Calculated properties

Calculations on a 2D sheet of Sb$_2$Se$_3$ (Pnma) (thickness 1 layer) with PBE+D3(BJ) yield a formation energy of -0.1 eV/atom.

With AM05, we obtain for SnPt$_3$PdTi$_4$Si$_3$ (R3m) (remark: doubtful: it includes the strain energy of another functional's geometry) an energy of mixing from Ti4PdPt3Sn4 and Ti4PdPt3Si4 in the P-43m structure of 21.18 meV/atom.

With PBE+D3(BJ), we obtain for a sheet of TiRhCl6 (C2) (2 layers) a largest spin moment on one atom of 0.412 μB.

With LDA, we obtain for the fluorite-type CoSi$_2$ (1 1 1) surface (Fm$\bar{3}$m) (slab thickness = 18.6 Å) (remark: doubtful: it includes the strain energy of another functional's geometry) a surface energy of 1.8 J/m2.